At the HSE06 ΔSCF on r2SCAN+rVV10 geometries level, a C atom (in C5H7O2; bonded to O and 2 C; one of 2 alike) of reacted acetylacetone (enol) (split into C5H7O2 (on Ga) and H (on O)) on pristine (010) facet of β-phase Ga2O3 (adsorbate coverage of 0.73 per nm²) (remark: not checked against measurements; the surface is metastable, as it has a lower form; other products may be lower; less sure, as electrons probably drifted into a level that the hole pulls down) shows a C 1s core-level shift relative to C bonded to O and 2 C in gas-phase Hacac (heavy-atom neighbors at 1.31, 1.38 and 1.49 Å) of 0.57 eV. According to PW6B95-D3(BJ)//ωB97X-D3(BJ), the gas-phase abstraction ZrF4 + H → ZrF3 + HF (remark: the same calculation in ωB97M-V missed its lab check on transition metals' reaction enthalpies) has a heat of reaction ΔH at 298 K of 85.1 kJ mol⁻¹. According to HSE06 ΔSCF, a Si atom (bonded to 3 Si at 2.36 to 2.62 Å and 1 Ge at 2.41 Å; 2.2 Å from the defect's centre; 3.3 Å into the Si0.75Ge0.25 from the interface) at a Si vacancy (charge -2; 4.8 Å into the Si0.75Ge0.25 from the interface) in a stack of SiO2 on Si0.75Ge0.25(001) strained to Si (remark: atoms' shifts narrowly missed their lab check; one small model of the interface; the alloy is an ordered stand-in; the frozen core made Si's shifts 12% too large in test molecules) has a ΔBE(Si 2p) vs. the interior average of defect-free Si0.75Ge0.25 of -0.99 eV. According to r2SCAN + a Boltzmann size-effect model, L12 Al3Lu (J ⟂ [001] within the (110) surface plane, single crystal, Fuchs-Sondheimer-type diffuse surfaces with p = 0) (remark: not checked against measurements; its bulk resistivity comes from a calculation that missed its lab check) has a ρ_film (5 nm, 295 K) of 16.8 μΩ·cm, a ρ_film (10 nm, 295 K) of 12.1 μΩ·cm and a ρ_film (20 nm, 295 K) of 9.44 μΩ·cm. According to HISS, an oxygen monovacancy in ferroelectric orthorhombic hafnium oxide (on O bonded to 4 Hf at 2.18 Å on average, magnetization 0 μB per cell at charge +2 and 1 μB per cell at charge +1, not the lowest-energy form at charge +1) (remark: such values missed their lab check) has an E_em for electron capture at q = +2 (vertical, if radiative) of 0.97 eV, a vertical photoionisation energy for electron release from charge state +1 of 4.06 eV, a vertical emission energy for radiative capture of a hole by the defect in charge state +1 of 2.90 eV and an E_opt (vertical), hole photoionization to the valence band from charge +2 of 6.00 eV. According to harmonic transition-state theory on rev-vdW-DF2, the reaction SiFI2* → SiI2* + F* on Si-terminated Mo3Si(110) (remark: this method missed its lab check on barriers) has a decadic logarithm of the forward rate coefficient in s⁻¹ at 200 °C of 1.0, a decadic logarithm of the forward rate coefficient in s⁻¹ at 300 °C of 3.1, a decadic logarithm of the forward rate coefficient in s⁻¹ at 400 °C of 4.5 and a log10 of the backward rate constant in site⁻¹ s⁻¹ at 300 °C and unit coverages of 5.8. According to rev-vdW-DF2, Ir(CH2CHCH2)2(CH2CCH2) adsorbed on Ir(211) has a net Bader charge of the adsorbate of -0.40 e, a Δφ on adsorption at 1.82 nm² per adsorbate of -0.74 eV and a highest harmonic vibrational frequency of the adsorbate of 3016 1/cm. According to ωB97M(2)//PBE0-D3(BJ), the gas-phase reaction Co(acac)2 + H2O → Co(OH)(acac) + Hacac (acac: acetylacetonato) (remark: not checked against measurements) has a heat of reaction at 298 K (ΔH, negative if exothermic) of 124.8 kJ mol⁻¹. According to transition-state theory on r2SCAN+rVV10 (no better than guessing on published processes), the initial uptake of bis(acetylacetonato)dioxomolybdenum with no inhibitor on bare C54-TiSi2(001) versus amorphous Si3N4 with 4.3 NH2 and 4.3 NH per nm² (precursor at 10 Pa) (remark: this method missed its lab check on sticking probabilities; first steps on ideal surfaces, not a film's selectivity; one patch of a glass that a learned potential made; the slab has a lower form; this approach missed its lab check on selectivity; uptake on Si3N4 may be too low; uptake on TiSi2(001) may be too high) has a base-10 logarithm of the TiSi2(001)-to-Si3N4 uptake rate ratio at 150 °C of 1.2, a base-10 logarithm of the TiSi2(001)-to-Si3N4 uptake rate ratio at 250 °C of 2.2 and a base-10 logarithm of the TiSi2(001)-to-Si3N4 uptake rate ratio at 350 °C of 3.0. According to PBE0-D3(BJ)//ωB97X-D3(BJ), the vapor-phase elimination of atomic H from GaHCl to give GaCl (remark: not checked against measurements) has a BDE at 0 K of 0.97 eV. At the r2SCAN level, an ordinary near-interfacial Si-Si bond in atomistic model 3 of SiO2 on a Si(001) substrate (1.6 Å into the Si from interface 1, total charge +1, reaction: Si-H-Si → Si-Si + H on a nearby anion) (remark: one path at one site in one model; not checked against measurements) shows a barrier for the forward reaction of 1.42 eV. According to r2SCAN+rVV10, the reaction Si-C + HF → Si-F + H-C of one molecule with one Si-C bond in hydrogenated amorphous silicon carbide (SiC:H) with 42% H (modelled as Si40C44H60) (at one 1.91 Å bond picked for a low product, with the attacked Si bonded to 1 H and 3 C, and the leaving C to 1 H and 3 Si at angles of 101°, 103° and 131° to the bond, at the transition state) (remark: the glass is a bond-switching model) has an atoms-in-molecules (AIM) charge on the Si undergoing attack of 2.67 e, a Bader charge on the leaving C atom of -1.85 e, a Bader charge of the molecule-derived F of -0.80 e and a Bader charge of the transferred hydrogen of 0.52 e. At the HSE06 (relaxed in HSE06) level, an O vacancy holding one H in amorphous In-Ga-Zn oxide (In:Ga:Zn = 4:2:3) (17 sampled sites that can trap electrons, Fermi level at the conduction band minimum) (remark: a learned potential made the glass; not checked against measurements) shows a fraction of sites with stable charge state +1 of 100 %. At the RPBE ΔSCF on r2SCAN+rVV10 geometries level, a surface Ru atom (bonded to 9 Ru, and to O and C of the adsorbate; 1.2 Å below the adsorbate-free surface's top heavy atom; one of 2 alike) beside the adsorbed product of the step Ru(dmbd)(CO)3 → Ru(dmbd)(CO)2* + CO* (dmbd = 2,3-dimethylbutadiene) on Ru(0001) with one hcp-bound O atom per four top-layer Ru atoms (2×2 periodicity) (adsorbate coverage of 0.99 per nm²) (remark: its lab check passed, but had no case like this; the product may have lower forms) shows a BE(Ru 3d5/2) relative to the Fermi edge with single-line experimental calibration of 279.79 eV and a Ru 3d5/2 relative binding energy (substrate line set to zero) of -0.20 eV. At the transition-state theory on optB88-vdW//r2SCAN+rVV10 level, the reaction C6H13S* + H2O → HexSH + OH* at a full inhibitor layer of hexanethiol (bound by HexSH → C6H13S* + ½ H2; 6.1 per nm²) on bare (110) face of tungsten (in-plane cell area 1.48 nm², pressure of the gas 10 Pa) (remark: r2SCAN+rVV10 missed its lab check on layers' densities and losses; a higher saddle may lie on the way; an unconfirmed saddle; includes a rearrangement of the surface; the reference surface relaxed to a lower form; the saddle may be that of another motion; with estimated vibrations) shows an Arrhenius activation energy of the reaction from the adsorbed state at 250 °C of 0.89 eV and a decadic logarithm of the rate coefficient in s⁻¹ for reaction out of the adsorbed state at 250 °C of 6.4. At the ωB97X-D3(BJ) level, gaseous CClI2 (name: chlorodiiodomethyl radical) shows a harmonic vibrational frequency of mode 1 of 6 (ascending order) of 122 1/cm, a harmonic vibrational frequency of mode 2 of 6 (ascending order) of 153 1/cm, a harmonic vibrational frequency of mode 3 of 6 (ascending order) of 186 1/cm, a harmonic vibrational frequency of mode 4 of 6 (ascending order) of 311 1/cm, a harmonic vibrational frequency of mode 5 of 6 (ascending order) of 794 1/cm and a harmonic vibrational frequency of mode 6 of 6 (ascending order) of 906 1/cm.